DFT results

Ru2Si [Cm]
functional: r2SCAN
unscreened plasma energy of free electrons: 3.78 eV
least unscreened plasma energy over polarisations: 2.24 eV
sunlight absorbed by an opaque piece: 39 %
daylight through a 10 nm film: 18 %
width of hyperbolic range: 0.00 eV
mean interband ε2 from 800 to 2500 nm: 48

Ca$_{2}$ScMoO$_{6}$ [P2$_{1}$/c, No. 14]
functional: r2SCAN+U
field gradient Vzz (Ca): -2.55 ×10²¹ V/m²
field gradient's asymmetry (Ca): 0.34
quadrupole coupling size (Ca): 2.52 MHz
highest NQR line (Ca): 0.533 MHz
field gradient Vzz (Sc): 3.15 ×10²¹ V/m²
field gradient's asymmetry (Sc): 0.29

Ca$_{2}$Ni$_{4}$Ga$_{3}$Ge [P-4m2, No. 115]
functional: r2SCAN
plasma frequency: 4.25 eV
rms Fermi velocity: 4.45 ×10⁵ m/s
resistivity times mean free path: 13.4 ×10⁻¹⁶ Ω m²
lowest plasma frequency: 3.25 eV
highest plasma frequency: 4.67 eV
resistivity times mean free path along best axis: 10.9 ×10⁻¹⁶ Ω m²

C$_{10}$H$_{12}$CuN$_{2}$O$_{8}$S$_{2}$ [P2$_{1}$/c, No. 14]
functional: r2SCAN+rVV10
quadrupole coupling size (Cu): 64.6 MHz
highest NQR line (Cu): 32.3 MHz
field gradient Vzz (S): 0.38 ×10²¹ V/m²
field gradient's asymmetry (S): 0.79
quadrupole coupling size (S): 0.639 MHz
highest NQR line (S): 0.351 MHz